First-principles data

tetragonal In4Ag2Ti [#123] by DFT (LDA) => V/N 20.0 Å3/atom
Ca2ScC3 [Immm] by hybrid DFT (HSE06) => computed E_gap 0.00 eV
monoclinic ScAlGe2O7 [#5] by DFT (PBEsol) => bulk modulus K 153 GPa
orthorhombic TiGeTe4 [#18] by hybrid DFT (HSE06) (remark: doubtful: the cell and its end members may not have kept one structure) => mixing enthalpy with respect to Pbcn GeTe2 and Pbcn TiTe2 43.96 meV atom⁻¹